crystal, symmetry, system, method, electron effective mass m* [m0]
HfZrN2O, Cm, +3% biaxial strain in the (010) plane, r²SCAN, 2.05